First-principles data

crystal & system & method & remark & result \\
\hline
hexagonal Ti$_{5}$Si$_{3}$(10$\bar{1}$0)/pyrochlore Ca$_{2}$Nb$_{2}$O$_{7}$(110) stack & - & r2SCAN+rVV10 with HSE06 band edges & this method failed a lab check: a barrier's change between two metals on one substrate & φ$_{Bn}$ 0.31 eV; φ$_{Bp}$ 2.62 eV \\
amorphous HfO$_{2}$/largely disordered LaRu interface, with 4.5 O/nm² at the interface & - & r2SCAN with HSE06 band edges & a learned potential made the glass; doubtful & φ$_{Bp}$ 4.56 eV \\
Ti in Cu & - & DFT-r2SCAN & - & composition dependence of the stacking fault energy ∂γ$_{SFE}$/∂c 0.781 mJ/m² per at.%; SFE of the pure metal 51.074 mJ/m²; solute misfit volume 5.157 Å³ \\
Ti$_{2}$N in contact with AlGaAs$_{2}$(001) & - & DFT-r2SCAN & - & interface energy 0.71 J m⁻² \\
S in place of As at the interface of TiN(001) on In0.5Ga0.5As(001) & 1.44×10¹⁴ per cm² & DFT-r2SCAN & an idealized interface; this method failed its lab check on Si and Ge & site energy when replacing arsenic in the interior of In$_{0.5}$Ga$_{0.5}$As, with the main interface site taken as zero 1.23 eV; dopant energy when replacing arsenic in the seventh atomic layer on the In$_{0.5}$Ga$_{0.5}$As side, referenced to the principal interface site 1.09 eV; E(As site, In$_{0.5}$Ga$_{0.5}$As atomic layer 3) − E(main interface site) 0.68 eV; energy change on moving the impurity from the main interface site to the As site in the first atomic layer of In$_{0.5}$Ga$_{0.5}$As 0.00 eV \\
cubic Sc$_{3}$InN(100)/trigonal BaMg$_{2}$As$_{2}$(10$\bar{1}$1) stack & - & r2SCAN+rVV10 with HSE06 band edges & this method failed a lab check: a barrier's change between two metals on one substrate & φ$_{Bn}$ 0.16 eV; φ$_{Bp}$ 1.42 eV \\
rhombohedral Ni$_{3}$Se$_{2}$(10$\bar{1}$1)/monoclinic Al$_{2}$O$_{3}$(100) stack & - & r2SCAN+rVV10 with HSE06 band edges & this method failed a lab check: a barrier's change between two metals on one substrate & φ$_{Bn}$ 3.33 eV; φ$_{Bp}$ 3.31 eV \\
C15 ScNi$_{2}$(110) grown on tetragonal CdSnAs$_{2}$(110) & - & r2SCAN+rVV10 & this method failed a lab check: work of separation & work of interfacial separation 2.62 J m⁻² \\